DFT results

| compound | space group | method | total magnetic moment per atom [Bohr magnetons per atom] |
|---|---|---|---|
| W3Re4B3 (tungsten rhenium boride) | P6_3mc, No. 186 | DFT (r2SCAN) | 0.00 |
| V4FeP (vanadium iron phosphide) | I422, No. 97 | DFT (r2SCAN) | 0.00 |
| Cs3RbCd2O4 (cesium rubidium cadmium oxide) | P2_1, No. 4 | DFT (r2SCAN) | 0.00 |
| Sc3Cu2Hg4 | P-6 | DFT (r2SCAN) | 0.00 |
| VS | P63/mmc | DFT (r2SCAN) | 0.00 |
| strontium thioaluminate | I-4, No. 82 | hybrid DFT (HSE06) | 0.00 |
| V3O2N2H | P-6m2, No. 187 | DFT (PBE) | 0.00 |
| RbTiF4 | P4/mmm | hybrid DFT (HSE06) | 0.00 |